[LAK] Hf3Fe [Pnma] (remark: doubtful: it includes the strain energy of another functional's geometry): heat of formation = 0.21 eV per atom